Calculations on O/Ag(100) with 24.1 O atoms nm⁻² adsorbed on the originally clean surface (1.33 nm^2 surface supercell) with r2SCAN+rVV10 (remark: a rebuilt layer, which a real surface needn't reach; from a provisional projection; the slab may be too thin) yield an average back-bond ICOHP to Ag before surface modification (bonds that stay intact, surface Ag that receives 2 added O) of -0.59 eV and a bond-averaged ICOHP for intact back bonds from surface Ag with 2 added O to neighboring Ag, after modification of -0.34 eV.